Compound; Case; Theory; Remark; Ru 3d5/2 core-level binding energy relative to EF (calibrated against one experimental peak) [eV]; XPS chemical shift of Ru 3d5/2 from the substrate component [eV]
Ru(0001) surface with a 1/4 ML p(2×2) oxygen adlayer in hcp hollow sites; "surface Ru atom (bonded to 9 Ru, and to C of the adsorbate; 1.1 Å below the adsorbate-free surface's top heavy atom) beside intact adsorbed CpH, coverage 0.99 per nm²"; PBEsol ΔSCF on r2SCAN+rVV10 geometries; "its lab check passed, but had no case like this; a bond of the surface opens"; 279.65; -0.34